Simulation summary

1. Cu2HgGeSe3Te (Amm2): PET-MAD-S 1.6 (machine-learned potential) formation energy from the elements -0.25 eV/atom
2. FeCaOTe (P2_1/m, monoclinic), biaxial ε_∥ = -2%, (001) plane: PET-OMat-S (machine-learned potential) volume 20.5 Å3/atom